Computed values

r2SCAN predicts that Ti substituting for Co at the coincidence interface of Si-terminated CoSi2(111) with β-Si3N4(0001) (one solute per 0.49 nm² of interface, lattice-matched at 4:1 surface cells with a 0° twist, mismatch strain of -1.2% and -1.2% taken up by Si3N4) (remark: not checked against measurements; an idealized interface, with no sites tried inside the Si3N4; depends on the coverage, as the cell is narrow) has a segregation energy from its most stable form, off the lattice sites beside an empty Co site, in bulk CoSi2 (negative if bound) (most stable site) of -0.56 eV.